DFT results

Q: What does GW (G0W0 from PBEsol) give for InGaAl2N4 in P-42m, No. 111?
A: The calculated VBM–CBM gap is 2.69 eV.

Task: estimate the rev-vdW-DF2 result for ZnPTe3 in R-3.
Answer: calculated minimum direct band gap 0.589 eV

Task: estimate the DFT (PBEsol) result for ordered InP0.5As0.5 in P-4m2, No. 115 (+2% axial strain along [001] at fixed cross-section).
Answer: total energy per atom referenced to zero strain 2.401 meV/atom and uniaxial stress (+ tensile, − compressive) 1.621 GPa

Task: estimate the r2SCAN meta-GGA result for Pt2Pd2GeSi3 in Pm, No. 6 (remark: doubtful: it includes the strain energy of another functional's geometry).
Answer: ΔHf -0.57 eV/atom